r2SCAN+rVV10 predicts that one triplet O2 molecule in glassy SiO2 of low density (at rest in the lowest-energy site of one cell, centered 3.03 Å from the nearest atom of the pristine glass, shortest O–O contact 3.07 Å) (remark: the glass is a bond-switching model; the search can miss sites where the gas takes an electron or reacts) has a harmonic wavenumber of the guest with the glass held still (highest mode) of 1630 cm-1, a harmonic wavenumber of the guest with the glass held still (2nd highest mode) of 100 cm-1, a harmonic wavenumber of the guest with the glass held still (3rd highest mode) of 80 cm-1, a harmonic wavenumber of the guest with the glass held still (4th highest mode) of 70 cm-1, a harmonic wavenumber of the guest with the glass held still (5th highest mode) of 60 cm-1 and a harmonic wavenumber of the guest with the glass held still (6th highest mode) of 40 cm-1.